Calculated properties

Formula  Symmetry  Functional  Mixing enthalpy with respect to R3 InGa3O6 and R3 InAl3O6 [meV atom⁻¹]
rhombohedral ordered In0.5AlGa0.5O3  R3  PW91  0.866